DFT results

otherwise hydrogen-terminated Si(110) surface, reaction GeCl4(g) → GeCl3* + Cl* (dissociative adsorption) at two bonded surface atoms (bare Si and bare Si), 1.25 nm² cell
functional: HSE06-D3(BJ)//r2SCAN+rVV10 with a ωB97M-V cluster correction
remark: not checked against measurements
adsorption energy before reaction (negative if bound): -0.51 eV
reaction energy (from the separated reactants to the product): -3.11 eV

amorphous SiO2 surface with 1.4 free OH/nm², etch step (*O)3SiF + HCl(g) → (*O)2SiClF + *OH (HCl breaking the Si-O back bond), at the Si that starts bonded to F at 1.58, O at 1.62, O at 1.64 and O at 1.66 Å, whose 1.66 Å bond breaks, 1.45 nm² cell
functional: HSE06-D3(BJ)//r2SCAN+rVV10 with a CCSD(T) cluster correction
remark: not checked against measurements; one patch of a glass that a learned potential made; one site of one small amorphous model; the surface is metastable, as it has a lower form
adsorption energy before reaction (negative if bound): -0.30 eV
reaction energy (from the separated reactants to the product): -1.10 eV

H-saturated 4H-SiC(000-1), reaction SiHCl(g) + H* → SiH2Cl* (insertion in a surface bond) at a surface C atom, 0.98 nm² cell
functional: r2SCAN+rVV10
remark: not checked against measurements
adsorption energy before reaction (negative if bound): -0.41 eV
reaction energy (from the separated reactants to the product): -2.65 eV

chlorinated (-111) facet of m-HfO2 carrying 9.2 Cl per square nanometre, ligand transfer Cl* + Sn(acac)2 → acac* + SnCl(acac), which hands acac to a top Hf atom (originally bonded to 4 O and 3 Cl), 1.31 nm² cell
functional: RPBE//r2SCAN+rVV10
remark: not checked against measurements; includes the strain of a crowded layer
adsorption energy before reaction (negative if bound): 0.54 eV

clean Si0.5Ge0.5(001)-(2×1) surface of a layer commensurate with the silicon lattice (−2.0% in-plane strain), reaction SiH2Cl2(g) → SiHCl2* + H* (dissociative adsorption) at the two atoms of one dimer (bare Si and bare Si), 2.36 nm² cell
functional: RPBE//r2SCAN+rVV10
remark: not checked against measurements; one random arrangement of the alloy
adsorption energy before reaction (negative if bound): 0.21 eV
reaction energy (from the separated reactants to the product): -1.52 eV

β-Si3N4(0001) with 6.0 NH2 and 6.0 NH per nm², reaction N-H* + SiMe3(NMe2) → N-SiMe2(NMe2)* + CH4 (first ligand exchange), 1.50 nm² cell
functional: RPBE//r2SCAN+rVV10
remark: not checked against measurements
adsorption energy before reaction (negative if bound): 0.20 eV
reaction energy (from the separated reactants to the separated products): -0.18 eV
reaction energy (from the separated reactants to the separated products, at the best site found): -0.24 eV
reaction energy (from the separated reactants to the adsorbed products, before desorption): 0.01 eV
desorption energy of the gaseous product: -0.19 eV